First-principles data

Calculations on the Al2InSb3 (11-20) surface (P3m1) (t_film = 4.5 Å) with PBEsol+D3 yield an electron affinity of 3.56 eV.
With LDA, we obtain for Bi2I2SSe (Pmc21) (remark: doubtful: the cell and its end members may not have kept one structure) an energy of mixing from BiSI and BiSeI in the Pnma structure of 3.560 meV/atom.
Calculations on a neutral missing Ni atom in CoNiSi2V2 (R3m) (simulation box of 24 atoms) with PBEsol yield a mean outward shift of the defect site's first shell of neighbours of -0.144 Å and a largest shift of a host atom of 0.309 Å.
Calculations on the Os2Si2Th (1 0 0) surface (I4/mmm) (t_film = 4.2 Å) with PET-OMat-S (machine-learned potential) yield a surface energy of 2.14 J/m².
With PBE, we obtain for the (10-10) surface of NiAl (R-3m) (6.3 Å film) a surface energy of 1.41 J/m².
Calculations on the dhcp palladium (10-10) surface (P63/mmc) (t_film = 4.7 Å) with RPBE yield a density of states within about 0.2 eV of the Fermi level of 1.761 states/eV per atom.
Calculations on V substituting for Ta in TaSe2 (P63/mmc) (1 in 8) with LDA yield a density of states within about 0.4 eV of the Fermi level of 0.659 states/eV per atom, a spin polarisation near the Fermi level of -0.28 %, a net spin moment of the cell of 0.271 μB and a largest spin moment on one atom of 0.155 μB.
With B3LYP, we obtain for ordered Si0.75Ge0.25 (P-4m2) (remark: doubtful: it includes the strain energy of another functional's geometry) an energy of mixing from Ge and Si in the Fd-3m structure of 14.84 meV/atom.